DFT results

At the rev-vdW-DF2 level, Ir(CH₂CHCH₂)₃ on H/Ir(211) at an H precoverage of 5.5 atoms/nm² (in-plane cell area 1.82 nm²) shows a net Bader charge of the adsorbate of -0.16 e, a change in work function due to adsorption of -1.10 eV and a highest harmonic vibrational frequency of the adsorbate of 3102 cm⁻¹.
At the ωB97X-D3(BJ) level, the product complex for the gas-phase protonolysis reaction Ir(OH)₂F₄ + H₂O → Ir(OH)₃F₃ + HF (spin quartet) shows a S − S(separated reactants) at 298 K and 1 bar of -146.7 J/(mol K), a Hirshfeld partial charge summed over the first reactant's atoms of -0.17 e and an excess of spin-up over spin-down electrons on the first reactant's atoms of 2.63.